Compound  Symmetry  Functional  Remark  Mixing energy relative to Ta and Nb in the Im-3m structure [meV atom⁻¹]
cubic Nb3Ta  Fm-3m, no. 225  optB88-vdW  doubtful: it includes the strain energy of another functional's geometry  -2.339
cubic NbTa3  Fm-3m, no. 225  WC  doubtful: it includes the strain energy of another functional's geometry  -0.066